First-principles data

SrIr2O5 (space group Pmma) was studied in DFT (r2SCAN), where its density equals 9.84 g/cm3, its atomization energy per atom equals 5.24 eV atom⁻¹ and its density of states at the Fermi energy equals 0.32 per eV per atom.
NiSb3O6 (space group P2/c) was studied in r2SCAN+U+rVV10, where its computed smallest direct gap equals 0.57 eV.
Fe2CrO6 (space group R3m) was studied in r2SCAN+U, where its bulk modulus K equals 100 GPa.
Co8(AsPO7)(P2O7)3 (space group P1) was studied in r2SCAN+U (remark: the crystal is unstable), where its decomposition energy per O2 released equals 2.60 eV per molecule.
HoFeC2 (space group Amm2) was studied in DFT (r2SCAN), where its bulk modulus K equals 162 GPa.
Au2TiSi (space group Pnma) was studied in DFT (r2SCAN), where its density equals 11.69 g/cm3, its E_compound − E_competing phases equals 150 meV atom⁻¹, its atomization energy per atom equals 4.30 eV atom⁻¹ and its density of states at the Fermi energy equals 0.36 per eV per atom.
Within r2SCAN+U, LiMnF4 (space group I4_1md) is found to have a shear modulus μ of 27 GPa and an elastic modulus (E) of 70 GPa.
Within r2SCAN+rVV10, Y2GaP3 (space group P3m1) is found to have a cell volume per atom of 22 Å³ per atom.